Computed values

* ZnPb3Sn2Te6 [C2/m]: DFT-r2SCAN mean Zn-site bond distance (CN = 6) 2.991 Å
* Zn5HgO6 [C2/m]: DFT-r2SCAN mean Zn-site bond distance (CN = 6) 2.165 Å
* Sr5ZnO6 [C2/m]: DFT-r2SCAN mean Zn-site bond distance (CN = 6) 2.414 Å